DFT results

compound & space group & system & method & result \\
\hline
Ce$_3$In & Pm$\bar{3}$m & - & r2SCAN & ρ 7.57 g/cm³; decomposition energy (negative if stable) -37 meV per atom; crystal binding energy relative to isolated atoms 3.92 eV/atom; DOS at the Fermi level 1.91 per eV per atom \\
YFe2Co3 & P6/mmm & transition: Curie & PBE linear response, mean field & Curie temperature T$_C$ in the mean-field approximation (linear-response method) 1888 K \\
CdGeTe$_4$Tl$_2$ & I$\bar{4}$2m & - & HSE06 & formation energy -0.34 eV/atom \\
GeIrO$_4$ & P$\bar{4}$2$_1$m & - & r²SCANh & formation energy -1.36 eV/atom \\